compound & space group & functional & electron effective mass m* [m_e] \\
\hline
CsKNaP & P-3m1 & GGA-PBEsol & 0.15 \\